Li-doped, O-deficient tetragonal Hf₀.₅Zr₀.₅O₂ (P42/nmc) with Li on 6.25% of cation sites and compensating vacancies on 4.69% of O sites, 0 GPa, Hf₁₅Zr₁₅Li₂O₆₁ quasirandom supercell, single configuration; r²SCAN+rVV10 (remark: the tetragonal cell is distorted, and is tetragonal only on average; nearer to cubic than to tetragonal); effective number of nearest neighbors of Li: 4.4; d_mean(Li), bond length: 2.067 Å; effective number of nearest neighbors of Hf: 6.5; d_mean(Hf), bond length: 2.122 Å; effective number of nearest neighbors of Zr: 6.8; d_mean(Zr), bond length: 2.153 Å